DFT results

Within HSE06, the samarium nickel germanide SmNi2Ge2 in I4/mmm (remark: doubtful: the run may have ended in a false, metastable or unconverged electronic or spin state) is found to have a density of states within about 0.2 eV of the Fermi level of 0.446 states/eV per atom, a spin polarisation near the Fermi level of 50.09 % and a largest spin moment on one atom of 5.761 μB.
Within r2SCAN, FeCoB2 in Pmc21 (remark: doubtful: it includes the strain energy of another functional's geometry) is found to have an energy of mixing from FeB and CoB in the Pnma structure of 22.53 meV/atom.
N substituting for O (1-fold site) in BaYP2O8 in P-3m1 (1 in 24) was studied in r2SCAN, where its substitution energy equals 4.83 eV.
Within r2SCAN, the (001) surface of VSiO3 in C2/c (7.4 Å film) (remark: not the ground state) is found to have a mean distance to the nearest neighbour of 1.704 Å, a distance between the film's outermost nuclei of 5.962 Å and a shortest distance between two atoms of 1.595 Å.